Crystal; Method; Remark; Adsorption energy from the free atom, in one structure with a surface group's bond to H opened [eV]
single Al adatom on Si(100)-(2×1), with one OH and one H on each dimer, and every OH on the same side of the row; r2SCAN+rVV10; this method missed its lab check on metal adatoms; -3.409